{"compound": "interstitial H in loosely packed, low-density amorphous InGaZnO₄ (5.24 g/cm³)", "system": "Fermi energy at EC, chemical potential set by ½H₂", "method": "HSE", "remark": "a learned potential made the glass; not checked against measurements", "standard deviation over samples of the formation energy at the most stable site (charge +1) [eV]": 0.16, "standard deviation over samples of the formation energy at the most stable site (charge -1, counting only the hydride at -1) [eV]": 0.23}
{"compound": "an O vacancy in amorphous In-Ga-Zn oxide (In:Ga:Zn = 10:1:1)", "system": "Fermi level at the conduction band minimum, against ½O2", "method": "r²SCAN", "remark": "a learned potential made the glass; not checked against measurements", "standard deviation over samples of the formation energy at the most stable site (charge +2) [eV]": 0.25, "standard deviation over samples of the formation energy at the most stable site (charge 0) [eV]": 0.19}
{"compound": "interstitial H in amorphous In-Ga-Zn oxide (In:Ga:Zn = 4:2:3)", "system": "Fermi level at the conduction band minimum, against ½H2", "method": "r²SCAN", "remark": "a learned potential made the glass; not checked against measurements", "standard deviation over samples of the formation energy at the most stable site (charge +1) [eV]": 0.09, "standard deviation over samples of the formation energy at the most stable site (charge -1, counting only the hydride at -1) [eV]": 0.37}
{"compound": "interstitial hydrogen in amorphous indium gallium zinc oxide (In:Ga:Zn = 3:1:1)", "system": "Fermi energy at EC, chemical potential set by ½H₂", "method": "r²SCAN", "remark": "a learned potential made the glass; not checked against measurements", "standard deviation over samples of the formation energy at the most stable site (charge +1) [eV]": 0.12, "standard deviation over samples of the formation energy at the most stable site (charge -1, counting only the hydride at -1) [eV]": 0.13}
{"compound": "V_O in amorphous In-Ga-Zn-O (In:Ga:Zn = 1:2:1 at. ratio)", "system": "Fermi energy at EC, chemical potential set by ½O₂", "method": "HSE06 (relaxed in HSE06)", "remark": "a learned potential made the glass; not checked against measurements", "standard deviation over samples of the formation energy at the most stable site (charge +2) [eV]": 0.28, "standard deviation over samples of the formation energy at the most stable site (charge 0) [eV]": 0.18}
{"compound": "an O vacancy in amorphous In-Ga-Zn oxide (In:Ga:Zn = 3:2:1)", "system": "Fermi level at the conduction band minimum, against ½O2", "method": "HISS", "remark": "a learned potential made the glass; not checked against measurements", "standard deviation over samples of the formation energy at the most stable site (charge +2) [eV]": 0.28, "standard deviation over samples of the formation energy at the most stable site (charge 0) [eV]": 0.36}
{"compound": "an O vacancy in amorphous In-Ga-Zn oxide (In:Ga:Zn = 2:1:2)", "system": "Fermi level at the conduction band minimum, against ½O2", "method": "HISS", "remark": "a learned potential made the glass; not checked against measurements", "standard deviation over samples of the formation energy at the most stable site (charge +2) [eV]": 0.08, "standard deviation over samples of the formation energy at the most stable site (charge 0) [eV]": 0.25}
{"compound": "H_i in a-In-Zn-O (In:Zn = 1:1)", "system": "Fermi energy at EC, chemical potential set by ½H₂", "method": "r²SCAN", "remark": "a learned potential made the glass; not checked against measurements", "standard deviation over samples of the formation energy at the most stable site (charge +1) [eV]": 0.15, "standard deviation over samples of the formation energy at the most stable site (charge -1, counting only the hydride at -1) [eV]": 0.23}